Simulation summary

Task: estimate the r²SCAN result for Hg on Ga's site in zinc-blende GaAs (F-43m) (charge -1, atom: As with 3 Ga at 2.41 Å and 1 Hg at 2.59 Å, 2.6 Å from the defect).
Answer: As Bader charge q (ground state) -0.57 e and change in As Bader charge relative to the perfect crystal 0.10 e